First-principles data

formula & symmetry & method & surface energy per unit area [J m-2] \\
\hline
Ba$_{3}$Ag$_{4}$Sn$_{4}$(107) surface & Immm & DFT-r2SCAN & 0.64 \\